Computed values

Within HSE06 ΔSCF on r2SCAN+rVV10 geometries, a surface Ti atom (bonded to 6 O; 1.4 Å below the adsorbate-free surface's top heavy atom) beside intact adsorbed Si(nPr)(OMe)3 on hydroxyl-covered anatase TiO2(001) with a terminal OH density of 4.7 × 10¹⁴ cm⁻² (surface concentration Γ = 0.78 nm⁻²) (remark: its lab check passed, but had no case like this; the real surface's full reconstruction is left out; its calibration, in a metal, may not carry over; less sure for a transition metal in a compound) is found to have a Ti 2p3/2 binding energy (referenced to the vacuum level of the adsorbate-free surface, calibrated to one measured line) of 463.59 eV.